r2SCAN+rVV10 run on non-crystalline SiO2 carrying 4.1 Si-CH3 moieties per nm², etch step (*O)3Si(CH3) + HF(g) + HF(g) → (*O)3SiF + CH4(g) + HF(g) (HF replacing CH3, with a second HF as the proton's relay), at the Si that starts bonded to O at 1.62, O at 1.64, O at 1.67 and C at 1.85 Å, whose 1.85 Å bond breaks, 1.45 nm² cell (remark: may include the release of crowding strain; one patch of a glass that a learned potential made; one site of one small amorphous model) finished: bond length d_Si–F in the product for the bond formed in the reaction = 1.58 Å
r2SCAN+rVV10 run on Si(100)-(2×1), with one H on each dimer atom, etch step (*Si)2SiF2 + F2(g) → (*Si)SiF3 + *SiF (F2 breaking the Si-Si back bond; once the site has reacted with 1 HF), 1.18 nm² cell finished: length of the new Si-F bond in the product (shorter of two) = 1.58 Å, length of the new Si-F bond in the product (longer of two) = 1.65 Å